Computed values

formula  symmetry  system  observed  functional  remark  result
bismuth niobate (BiNbO<sub>4</sub>)  C2/c, #15  (110) slab  -  r²SCAN  -  surface energy γ 0.46 J/m^2
indium tellurate (In<sub>2</sub>TeO<sub>6</sub>)  P321, #150  (11-21) slab  -  r²SCAN  may be polar  surface energy γ 1.30 J/m^2
K2NaMoO3F3  R3  gap: G0W0  -  G₀W₀@r2SCAN  -  theoretical smallest direct gap from G₀W₀, neglecting the electron–hole interaction 6.99 eV
BiHgSb  Cm, #8  -  -  r2SCAN, intrinsic part, bands filled at 300 K  -  r2SCAN SHC 280 ħ/e S/cm; σ<sub>SH</sub> (r2SCAN, spin ∥ spin current) 279 ħ/e S/cm
Ta<sub>2</sub>PaB<sub>3</sub>O<sub>12</sub>  P-1, #2  -  -  r²SCAN  -  mean atomic volume 9.5 Å³/atom
silicon carbide (SiC)  P6<sub>3</sub>, #173  -  SiC (phase not stated): shear modulus = 170 GPa (ceramic, sintered plate, average of nine points, ultrasonic pulse-echo); SiC (α, hexagonal, P63mc): Young's modulus = 480 GPa  r²SCAN  -  shear modulus G 189 GPa; tensile modulus 442 GPa
IrLaCa<sub>4</sub>  I4/m, #87  -  -  r²SCAN  -  average interband ε<sub>2</sub> from 800 to 2500 nm 30.7; mean absorption cross section per unit volume of a small sphere in water at wavelengths from 700 to 1350 nm 6.1 μm² per μm³; mean absorption cross section per unit volume of a small sphere in water at wavelengths from 400 to 700 nm 42.1 μm² per μm³
PtCoNaO<sub>4</sub> (011) surface  Imma, #74  no spin  -  r²SCAN  may be polar  surface energy γ 1.72 J/m^2
HgEr (221) surface  Pm-3m, #221  -  -  r²SCAN  -  surface energy γ 1.17 J/m^2
GaMn<sub>3</sub>Ba<sub>2</sub>GeAs<sub>3</sub>  P1, #1  -  -  r²SCAN  -  shear modulus G 27 GPa; tensile modulus 69 GPa
TiFe<sub>5</sub>O<sub>9</sub>  P3c1, #158  -  -  r²SCAN  -  mean atomic volume 10.1 Å³/atom
AlInAg<sub>2</sub>O<sub>4</sub>  P-3m1, #164  -  -  HSE06  -  theoretical E<sub>g</sub> (direct) 3.00 eV
Sn<sub>2</sub>Mn<sub>2</sub>LaSr  P4mm, #99  -  -  r²SCAN  -  maximum magnetic moment on an individual atom 4.17 Bohr magnetons; μ_0M_s 0.00 T; magnitude of the spin polarization at the Fermi level 0.00 %; energy of the lowest non-ferromagnetic order relative to the ferromagnetic state -102 meV per magnetic atom
bixbyite In2O3  Ia-3  -  band gap = 2.8 eV (cubic, direct), band gap = 2.6 eV (cubic, indirect, forbidden), density = 7.18 g/cm³ (cubic, 298 K)  r2SCANh  -  theoretical E<sub>g</sub> (direct) 2.49 eV; theoretical E<sub>g</sub>^SOC 2.49 eV; mass per unit volume 7.11 g cm⁻³; formation energy with respect to competing phases -537 meV atom⁻¹
Sc<sub>4</sub>Ca<sub>2</sub>O<sub>7</sub>  P-1, #2  -  -  r²SCAN  -  lowest of the three principal plasma energies 2.90 eV; second-largest principal plasma energy ħω_p as a fraction of the largest 0.94; solar absorptance α<sub>s</sub> (flat surface) 57 %; daylight transmittance at a film thickness of 10 nm 91 %; −ε<sub>1</sub>/ε<sub>2</sub> at 633 nm 0.58; reflectance R at λ = 633 nm 35 %
WSc<sub>2</sub>O<sub>6</sub>  P4<sub>2</sub>/mnm, #136  -  -  Meep, on r2SCAN+U with the gap of HSE06  -  wire-grid PER at 193 nm 26.1 dB; wire grid polarizer transmission (193 nm) 29 %
Zn2AuInTe4  I-42m  (102) surface  -  r2SCAN+rVV10  -  surface energy γ 0.37 J/m^2
Dy1 O1 Si3  No. 164  -  -  Boltzmann equation in r2SCAN+rVV10  -  wave-like tunneling fraction of the lattice thermal conductivity at 300 K from the Boltzmann transport equation with r2SCAN 2.77 %; mean fractional phonon linewidth ⟨Γ/ω⟩ at T = 300 K from vdW-corrected r²SCAN 0.8 %; average κ<sub>L</sub> at 300 K (BTE, r2SCAN) 17.73 W/(m K)
antimony telluride (Sb<sub>2</sub>Te<sub>3</sub>)  P-3m1, #164  -  -  HSE06  -  theoretical E<sub>g</sub> (direct) 0.56 eV
Au<sub>3</sub>Ag<sub>2</sub>Rb (201) surface  Cmmm, #65  -  -  r²SCAN  -  WF 3.58 eV
K6O  P-3m1  -  -  r²SCAN  -  total magnetic moment per atom 0.00 μB per atom
SnCo<sub>2</sub>Ti<sub>2</sub>Te  I-42d, #122  -  -  r2SCAN+rVV10  -  mass per unit volume 7.66 g cm⁻³; formation energy with respect to competing phases -20 meV atom⁻¹; cohesive energy E<sub>c</sub> 4.86 eV per atom
KInHf2N4  R-3m  (0001) surface  -  r²SCAN  -  WF 1.67 eV
BiSr<sub>3</sub>F<sub>4</sub> (101) surface  P4/mmm, #123  -  -  r²SCAN  -  WF 2.98 eV
LiIn2PTe2  I-4m2  (116) surface  -  r2SCAN+rVV10  -  surface energy γ 0.53 J/m^2
Cd<sub>2</sub>SeS  R3m, #160  -  -  HSE06  -  theoretical E<sub>g</sub> (direct) 1.62 eV
MoTi<sub>2</sub>C<sub>3</sub>  Immm, #71  -  -  r²SCAN  -  mass per unit volume 6.23 g cm⁻³; formation energy with respect to competing phases 65 meV atom⁻¹; cohesive energy E<sub>c</sub> 7.00 eV per atom; density of states at the Fermi level 0.31 per eV per atom
Be<sub>2</sub>NOF<sub>5</sub>  P2<sub>1</sub>2<sub>1</sub>2<sub>1</sub>, #19  -  -  r2SCAN+rVV10  -  mass per unit volume 2.10 g cm⁻³; formation energy with respect to competing phases 2 meV atom⁻¹; cohesive energy E<sub>c</sub> 4.72 eV per atom
SnMgAsP  I2<sub>1</sub>2<sub>1</sub>2<sub>1</sub>, #24  -  -  ensemble Monte Carlo (on r2SCAN's valleys corrected by HSE06)  -  electron drift velocity reduction from E<sub>peak</sub> to 2E_peak 32 %; maximum electron drift velocity 1.70 10⁷ cm/s; applied field needed to bring electrons to 90% of their highest drift velocity 12 kV/cm; MC-simulated electron mobility μ<sub>n</sub> along the applied field 2100 cm²/(V s); field E<sub>peak</sub> of maximum electron drift velocity 17 kV/cm; average energy per electron in an electric field of 100 kV/cm 0.465 eV
Zr<sub>6</sub>BeI<sub>12</sub>  R-3, #148  -  -  r²SCAN  -  formation energy per atom -1.05 eV per atom
CaGe<sub>3</sub>Te<sub>4</sub> (11-20) surface  R3m, #160  -  -  r2SCAN+rVV10  -  ionization potential 4.92 eV
zinc metatitanate (ZnTiO<sub>3</sub>)  C2/m, #12  -  -  r²SCAN  -  total magnetic moment per atom 0.00 μB per atom